Calculated properties

At the PET-OMAD-S+D3(BJ) (machine-learned potential) level, InGa6N7 in R3m (-0.5% uniaxial strain along [1-100]) shows an E_strained − E_unstrained of 0.205 meV/atom and a stress along the uniaxial loading direction (positive for tension) of -1.153 GPa.
According to PBEsol, Zr₃IrCoNiAl₃ in P-6 (+3.6% biaxial strain in the (0001) plane) (remark: doubtful) has an E_strained − E_unstrained of 16.26 meV/atom.
At the r2SCAN level, Ga₂AlN₃ in P3m1 (+1% biaxial strain in the (0001) plane) shows an E_strained − E_unstrained of 2.984 meV/atom and an avg. in-plane stress (+ = tension) of 4.435 GPa.
At the PBEsol level, B-Ta₂O₅ (-4.5% uniaxial strain along [100], other dimensions held) shows an E_strained − E_unstrained of 24.96 meV/atom and a stress along the uniaxial loading direction (positive for tension) of -14.60 GPa.
At the MACE-MPA-0 (machine-learned potential) level, SC16 GaAs in Pa-3 (+2% uniaxial strain along [110]) shows an E_strained − E_unstrained of 2.170 meV/atom and a stress along the uniaxial loading direction (positive for tension) of 1.581 GPa.
According to SevenNet-l3i5 (machine-learned potential), Zr₄Ir₄FeCoNi₂Al₄ in I-42m (+4.5% biaxial strain in the (001) plane, other dimensions held) (remark: doubtful: it relaxed to a cell whose proportions differ from the given one's by over 8%) has an E_strained − E_unstrained of 56.20 meV/atom and an avg. in-plane stress (+ = tension) of 12.18 GPa.
According to CHGNet 0.3.0 (machine-learned potential), Fe₆GaTl in P4/mmm (+1.5% biaxial strain in the (001) plane) (remark: doubtful: it relaxed to a cell whose proportions differ from the given one's by over 8%) has an E_strained − E_unstrained of 0.905 meV/atom and an avg. in-plane stress (+ = tension) of 0.632 GPa.
At the PET-OMat-S (machine-learned potential) level, a sheet of HfTaS₂Se₂ (+2.4% biaxial strain in its plane) shows an E_strained − E_unstrained of 11.20 meV/atom and a mean in-plane 2D stress (positive = tensile) of 1.950 N/m.
At the r2SCAN level, Mg₂Ir₂Ga₃ in C2/m (-2.4% biaxial strain in the (001) plane) (remark: doubtful) shows an E_strained − E_unstrained of 9.215 meV/atom.
According to PET-OMAD-S (machine-learned potential), ordered Sn₀.₆Ge₀.₁Si₀.₃ in R3m (+3% biaxial strain in the (0001) plane, other dimensions held) has an E_strained − E_unstrained of 17.11 meV/atom and an avg. in-plane stress (+ = tension) of 2.989 GPa.
At the EAM (force field) level, Fe₂Pt₃Pd₇ in C2/m (+3.6% shear strain between [010] and [100]) shows an E_strained − E_unstrained of 4.299 meV/atom and a shearing stress (τ) of 2.698 GPa.
According to LDA, ordered SnS₀.₂₅Se₀.₇₅ in C2/m (-1.6% uniaxial strain along [001]) has an E_strained − E_unstrained of 1.257 meV/atom and a stress along the uniaxial loading direction (positive for tension) of -0.980 GPa.